First-principles data

crystal  system  theory  remark  result
F at the coincidence-type interphase boundary between (111)-oriented Cu and (0001)-oriented, Ta-terminated trigonal Ta2N  substituting for Cu 0.2 Å from the interface plane, one solute atom per 0.72 nm², matched at 13:9 surface cells, rotated by 13.9°, Ta2N strained by -1.2% and -1.2%  r²SCAN  not checked against measurements; an idealized interface, with no sites tried inside the Ta2N; the solute relaxes over 1 Å off that site  E_seg relative to a substitutional site in bulk Cu (negative if bound) -0.47 eV
fcc Cu Σ13 (510)[001] symmetric tilt grain boundary containing Pd  one solute atom per 0.98 nm²  RPBE  the same calculation in r2SCAN missed its lab check  E_seg at the most favorable segregation site, relative to a substitutional site in bulk Cu (negative if bound) -0.36 eV